First-principles data

transition-state theory on rev-vdW-DF2//r2SCAN+rVV10 predicts that HfCl4 adsorbed on a full inhibitor layer of butanoic acid (bound by nPrCOOH → C4H7O* + O* + ½ H2; 4.0 per nm²), less one molecule per cell, on clean W(110) (1.48 nm² supercell) (remark: not checked against measurements; with estimated vibrations) has a kB T² d ln k_des/dT for molecular desorption at 250 °C of 1.65 eV, a decadic logarithm of the molecular desorption rate constant in s⁻¹ at 150 °C of -1.4, a decadic logarithm of the molecular desorption rate constant in s⁻¹ at 250 °C of 2.4 and a decadic logarithm of the molecular desorption rate constant in s⁻¹ at 350 °C of 4.9.
transition-state theory on r2SCAN+rVV10 gives tricarbonyl(2,3-dimethylbutadiene)ruthenium adsorbed on a full inhibitor layer of pyridine (bound by pyridine → pyridine*; 2.5 per nm²), less one molecule per cell, on clean Ru(0001) (1.57 nm² supercell) (remark: not checked against measurements; with estimated vibrations) a kB T² d ln k_des/dT for molecular desorption at 250 °C of 3.80 eV, a log₁₀ of the Arrhenius prefactor for desorption of the intact molecule, in s⁻¹, at 250 °C of 19.8, a decadic logarithm of the molecular desorption rate constant in s⁻¹ at 150 °C of -25.5, a decadic logarithm of the molecular desorption rate constant in s⁻¹ at 250 °C of -16.8 and a decadic logarithm of the molecular desorption rate constant in s⁻¹ at 350 °C of -10.9.
transition-state theory on ωB97M-V//r2SCAN+rVV10 predicts that bis(ethylcyclopentadienyl)ruthenium adsorbed on a full inhibitor layer of butanoic acid (bound by nPrCOOH + NH2* → C4H7O2* + NH3; 4.3 per nm²), less one molecule per cell, on amorphous Si3N4 surface with 4.3 NH2 nm⁻² and 4.3 NH nm⁻² (1.16 nm² supercell) (remark: not checked against measurements; one patch of a glass that a learned potential made; the slab has a lower form; with estimated vibrations) has a kB T² d ln k_des/dT for molecular desorption at 250 °C of 0.81 eV, a decadic logarithm of the molecular desorption rate constant in s⁻¹ at 150 °C of 8.5, a decadic logarithm of the molecular desorption rate constant in s⁻¹ at 250 °C of 10.4 and a decadic logarithm of the molecular desorption rate constant in s⁻¹ at 350 °C of 11.6.
transition-state theory on HSE06-D3(BJ)//r2SCAN+rVV10 predicts that MoCl5 adsorbed on a full inhibitor layer of 1,2,4-triazole (bound by triazole + OH* → C2H2N3* + H2O; 3.4 per nm²) on amorphous SiO2 with 4.1 OH/nm² (1.45 nm² supercell) (remark: not checked against measurements; one patch of a glass that a learned potential made; the slab has a lower form; with estimated vibrations) has a kB T² d ln k_des/dT for molecular desorption at 400 °C of 1.45 eV, a decadic logarithm of the molecular desorption rate constant in s⁻¹ at 250 °C of 4.6, a decadic logarithm of the molecular desorption rate constant in s⁻¹ at 400 °C of 7.7 and a decadic logarithm of the molecular desorption rate constant in s⁻¹ at 550 °C of 9.7.
transition-state theory on rev-vdW-DF2//r2SCAN+rVV10 predicts that HfCl4 adsorbed on a full inhibitor layer of aniline (bound by aniline + OH* → C6H6N* + H2O; 4.3 per nm²), less one molecule per cell, on amorphous InGaZnO4 with 6.9 OH per nm² (1.16 nm² cell) (remark: not checked against measurements; one patch of a glass that a learned potential made; the slab has a lower form; with estimated vibrations) has a kB T² d ln k_des/dT for molecular desorption at 250 °C of 1.04 eV, a decadic logarithm of the molecular desorption rate constant in s⁻¹ at 150 °C of 6.6, a decadic logarithm of the molecular desorption rate constant in s⁻¹ at 250 °C of 9.0 and a decadic logarithm of the molecular desorption rate constant in s⁻¹ at 350 °C of 10.6.
transition-state theory on HSE06-D3(BJ)//r2SCAN+rVV10 gives bis(ethylcyclopentadienyl)ruthenium adsorbed on a full inhibitor layer of (dimethylamino)trimethylsilane (bound by SiMe3(NMe2) + H* → SiC3H9* + C2H7N; 3.4 per nm²) on amorphous TiO2 with 4.1 OH/nm² (1.46 nm² supercell) (remark: not checked against measurements; one patch of a glass that a learned potential made; with estimated vibrations) a kB T² d ln k_des/dT for molecular desorption at 250 °C of 0.66 eV, a decadic logarithm of the molecular desorption rate constant in s⁻¹ at 150 °C of 10.3, a decadic logarithm of the molecular desorption rate constant in s⁻¹ at 250 °C of 11.8 and a decadic logarithm of the molecular desorption rate constant in s⁻¹ at 350 °C of 12.9.
transition-state theory on rev-vdW-DF2//r2SCAN+rVV10 predicts that bis(cyclopentadienyl)dimethylhafnium adsorbed on a full inhibitor layer of aniline (bound by aniline + OH* → C6H6N* + H2O; 4.2 per nm²), less one molecule per cell, on amorphous HfO2 with 6.7 OH per nm² (1.19 nm² cell) (remark: not checked against measurements; one patch of a glass that a learned potential made; with estimated vibrations) has a kB T² d ln k_des/dT for molecular desorption at 250 °C of 0.56 eV, a decadic logarithm of the molecular desorption rate constant in s⁻¹ at 150 °C of 11.1 and a decadic logarithm of the molecular desorption rate constant in s⁻¹ at 250 °C of 12.4.
transition-state theory on r2SCAN+rVV10 predicts that 1,3-dimethylimidazol-2-ylidene adsorbed on amorphous Al2O3 with 7.2 OH/nm² (1.11 nm² supercell) (remark: not checked against measurements; one patch of a glass that a learned potential made; the slab has a lower form) has a kB T² d ln k_des/dT for molecular desorption at 250 °C of 1.74 eV, a log₁₀ of the Arrhenius prefactor for desorption of the intact molecule, in s⁻¹, at 250 °C of 18.0, a decadic logarithm of the molecular desorption rate constant in s⁻¹ at 150 °C of -2.8, a decadic logarithm of the molecular desorption rate constant in s⁻¹ at 250 °C of 1.2, a decadic logarithm of the molecular desorption rate constant in s⁻¹ at 350 °C of 3.9 and a decadic logarithm of the molecular desorption rate constant in s⁻¹ at 450 °C of 5.8.
transition-state theory on optB88-vdW//r2SCAN+rVV10 gives (cyclopentadienyl)trimethoxohafnium adsorbed on TiN(111), with a full layer of O in the places of the next N, and H on one O in three (0.93 nm² cell) (remark: not checked against measurements; crowded by its periodic images) a kB T² d ln k_des/dT for molecular desorption at 250 °C of 1.67 eV, a decadic logarithm of the molecular desorption rate constant in s⁻¹ at 150 °C of 2.1, a decadic logarithm of the molecular desorption rate constant in s⁻¹ at 250 °C of 5.9, a decadic logarithm of the molecular desorption rate constant in s⁻¹ at 350 °C of 8.5 and a decadic logarithm of the molecular desorption rate constant in s⁻¹ at 450 °C of 10.3.
transition-state theory on HSE06-D3(BJ)//r2SCAN+rVV10 gives tetrakis(dimethylamido)hafnium adsorbed on a full inhibitor layer of acetic acid (bound by AcOH + OH* → C2H3O2* + H2O; 4.1 per nm²) on amorphous MoO3 slab with a surface OH density of 4.1 per nm², modeling the native oxide on molybdenum (1.46 nm² supercell) (remark: not checked against measurements; a structure isn't fully relaxed; includes a rearrangement of the surface; one patch of a glass that a learned potential made; the reference layer relaxed to a lower form; with estimated vibrations) a kB T² d ln k_des/dT for molecular desorption at 250 °C of 1.50 eV, a decadic logarithm of the molecular desorption rate constant in s⁻¹ at 150 °C of 2.1, a decadic logarithm of the molecular desorption rate constant in s⁻¹ at 250 °C of 5.5 and a decadic logarithm of the molecular desorption rate constant in s⁻¹ at 350 °C of 7.8.
transition-state theory on optB88-vdW//r2SCAN+rVV10 predicts that MoOF4 adsorbed on a full inhibitor layer of aniline (bound by aniline → C6H6N* + ½ H2; 2.6 per nm²), less one molecule per cell, on bare Mo(110) (1.54 nm² cell) (remark: not checked against measurements; with estimated vibrations) has a kB T² d ln k_des/dT for molecular desorption at 400 °C of 4.25 eV, a decadic logarithm of the molecular desorption rate constant in s⁻¹ at 250 °C of -23.8, a decadic logarithm of the molecular desorption rate constant in s⁻¹ at 400 °C of -14.6 and a decadic logarithm of the molecular desorption rate constant in s⁻¹ at 550 °C of -8.8.
transition-state theory on r2SCAN+rVV10 gives MoO2Cl2 adsorbed on Si(100)-(2×1):OH,H (one pair per dimer, OH confined to one side of the dimer row) (1.18 nm² supercell) (remark: not checked against measurements) a kB T² d ln k_des/dT for molecular desorption at 250 °C of 0.84 eV, a log₁₀ of the Arrhenius prefactor for desorption of the intact molecule, in s⁻¹, at 250 °C of 18.1, a decadic logarithm of the molecular desorption rate constant in s⁻¹ at 150 °C of 8.1, a decadic logarithm of the molecular desorption rate constant in s⁻¹ at 250 °C of 10.0, a decadic logarithm of the molecular desorption rate constant in s⁻¹ at 350 °C of 11.3 and a decadic logarithm of the molecular desorption rate constant in s⁻¹ at 450 °C of 12.2.